Simulation summary

At the transition-state theory on HSE06-D3(BJ)//r2SCAN+rVV10 level, the ligand transfer F* + SnCl4 → Cl* + SnFCl3, which hands Cl to a top Hf atom (originally bonded to 6 F) on (100)-oriented HfF<sub>4</sub> surface (1.52 nm² cell) (remark: r2SCAN+rVV10 missed its lab check on barriers; a higher saddle may lie on the way; the products lie above the transition state) shows a log10 of the reaction rate per free site (s⁻¹) from the gas at 1 Torr and 150 °C of 2.0, a log10 of the reaction rate per free site (s⁻¹) from the gas at 1 Torr and 250 °C of 1.6, a log10 of the reaction rate per free site (s⁻¹) from the gas at 1 Torr and 350 °C of 1.3, a log10 of the surface reaction rate constant in s⁻¹ at 150 °C, from the adsorbed state of 6.5, a log10 of the surface reaction rate constant in s⁻¹ at 250 °C, from the adsorbed state of 7.5 and a log10 of the surface reaction rate constant in s⁻¹ at 350 °C, from the adsorbed state of 8.3.
At the r2SCAN on r2SCAN+rVV10 geometries level, a C atom (in C6H17HfN2O; bonded to 2 H, N and C; C-N 1.46 Å, C-C 1.53 Å) of the adsorbed product of the step O-Hf(NEtMe)3* + H2O → O-Hf(NEtMe)2(OH)* + HNEtMe (earlier: Hf(NEtMe)4 binds at O-H and loses NEtMe as HNEtMe) on amorphous InGaZnO<sub>4</sub> with a surface OH density of 6.9 nm⁻² (coverage 0.86 per nm²) (remark: one small patch, and a learned potential made the glass; the surface is metastable, as it has a lower form; the product may have lower forms) shows a Bader charge on C in the ground state of 0.42 e, a Bader charge on C in the core-hole state, including the charge of the hole of -0.70 e and an extra electrons in the adsorbate's Bader volumes with the core hole relative to the ground state (overestimate of charge transfer) of 0.14.
According to non-spin-polarized r2SCAN+rVV10//rev-vdW-DF2 in VASP, Al(CH<sub>2</sub>CHCH<sub>2</sub>)(C<sub>2</sub>H<sub>5</sub>)(a) → Al(CH<sub>2</sub>CHCH<sub>2</sub>)(a) + C<sub>2</sub>H<sub>5</sub>(a) at the NiAl(100) surface (remark: the same calculation in rev-vdW-DF2 missed its lab check; these minima needn't be the lowest) has a forward E<sub>b</sub> with the local minimum just ahead of the TS on the path as initial state of 0.123 eV and a reverse activation energy relative to the adjacent product-side local minimum of 0.926 eV.
According to r2SCAN+rVV10, the etch step (*Si)(*SiF)2SiF + H2O(g) → (*Si)(*SiF)2Si(OH) + HF(g) (H2O replacing F) on F-Si(110) surface with each top Si atom singly terminated (1.25 nm² cell) (remark: this method missed its lab check on barriers) has an activation barrier relative to the adsorbed reactants of 1.16 eV, a TS energy relative to isolated reactants of 0.73 eV and a reverse barrier from the adsorbed products of 0.41 eV.
At the harmonic transition-state theory on RPBE//rev-vdW-DF2 level, the reaction MoCp2Cl2* → Mo(cyclo[CCHCHCHCH])CpCl2* + H* on Mo(110) precovered with 14.3 Al per nm² (1.75 nm² cell) (remark: may be too fast, as any rise to the separated fragments isn't counted) shows a base-10 logarithm of the forward reaction rate constant in s⁻¹ at 200 °C of 3.8, a base-10 logarithm of the forward reaction rate constant in s⁻¹ at 300 °C of 5.2, a base-10 logarithm of the forward reaction rate constant in s⁻¹ at 400 °C of 6.2 and a common logarithm of the reaction probability per molecule striking the surface from the gas at 300 °C of -8.7.
At the DFT (r2SCAN) level, an O atom (bonded to 2 Ga and 1 Zn; 3.61 Å from the defect) at interstitial H (charge -1; as H on metal; nearest metals Zn at 1.6 Å, Zn at 1.8 Å, Ga at 2.8 Å, Zn at 2.9 Å and Zn at 2.9 Å) in amorphous ternary oxide containing gallium and zinc in a mole ratio of 1 to 1 (remark: not checked against measurements; a learned potential made the glass; usually not the lowest form at this charge; without the cell's charged background, about 0.2 eV higher per unit of positive charge; with the core hole its sign may differ) shows an initial-state ΔBE(O 1s) vs. the O mean in the defect-free film of -0.57 eV and an initial-state contribution to the O 1s binding energy shift, referenced to the same atom with no defect present of -0.05 eV.
At the HISS level, a near-interface O vacancy holding 2 H atoms at SiO<sub>2</sub> on (11-20)-oriented 4H-SiC (0.6 Å into the amorphous SiO2 from interface 1) (remark: one site in one model; the passivant doesn't stay bonded at the defect; not checked against measurements) shows an E<sub>b</sub> relative to 2 free H atoms (positive if bound), at fixed charge q = 0 of 5.89 eV, a binding energy (positive if bound) relative to 2 free H atoms (Fermi level at mid-gap of 4H-SiC) of 5.89 eV and a binding energy (positive if bound) relative to 2 free H atoms (Fermi level at the CBM of 4H-SiC) of 5.89 eV.
According to G0W0@ωB97X-D3(BJ)//ωB97X-D3(BJ), gaseous BCl2(NEt2) (name: dichloro(diethylamino)borane) has an ionisation energy of occupied level 1, counted from the highest, degenerate levels grouped of 9.7 eV, an ionisation energy of occupied level 2, counted from the highest, degenerate levels grouped of 11.2 eV, an ionisation energy of occupied level 3, counted from the highest, degenerate levels grouped of 11.7 eV, an ionisation energy of occupied level 4, counted from the highest, degenerate levels grouped of 12.0 eV, an ionisation energy of occupied level 5, counted from the highest, degenerate levels grouped of 12.8 eV and an ionisation energy of occupied level 6, counted from the highest, degenerate levels grouped of 13.0 eV.
At the DD-PBE0 on HSE06 geometries level, Zn on Ge's site in rutile GeO2 [P42/mnm] (charge +1, spin 3/2, about C2h symmetry, nucleus: O with 2 Ge at 1.93 to 1.95 Å and 1 Zn at 2.06 Å, with the most spin, mean of 2 alike) shows an isotropic hyperfine interaction with the oxygen-17 nucleus of -17.0 MHz, an A<sub>dip</sub>(¹⁷O) (A∥ = A<sub>iso</sub> + 2A_dip) of -41.7 MHz, an electric quadrupole interaction constant eQV_zz/h of O-17 of -12.0 MHz and a Voronoi spin population of the atom of 0.821 electrons.
According to DFT (r2SCAN), GeTe [#160] (polar rhombohedral structure, in biaxial tension in (0001), equal strains in the plane, free along its normal) has a separation of the germanium–tellurium neighbours most extended by the load when biaxially strained by 0% of 2.817 angstrom, a separation of the germanium–tellurium neighbours most extended by the load when biaxially strained by 0.8% of 2.829 angstrom and a separation of the germanium–tellurium neighbours most extended by the load when biaxially strained by 2% of 2.846 angstrom.
According to DD-RSH-CAM, Ti in an interstitial position (Ti<sub>i</sub>) in ordered In<sub>0.25</sub>Al<sub>0.75</sub>P [#215] (an ordered alloy) (remark: a lower state may be missing; a further charge may be stable; this method missed its lab check) has a max. stable charge state q of 3 e and a lower end of the stable charge-state range of 0.00 e.
At the hybrid DFT (HSE06) level, a Mn atom occupying a Si lattice site (MnSi) in 3C-SiC (3C polytype, charge 0, spin 3/2, about Cs symmetry, nucleus: C with 3 Si at 1.85 to 1.89 Å and 1 Mn at 1.97 Å, 1.97 Å from the atom with the most spin) shows a principal ¹³C hyperfine coupling constant of smallest magnitude of -13.3 MHz, an A(¹³C) principal value (second largest in magnitude) of -16.2 MHz, a ¹³C hyperfine principal value A<sub>zz</sub> (largest in magnitude) of -25.0 MHz and a core-polarization correction to the ¹³C Fermi-contact hyperfine coupling of 5.59 MHz.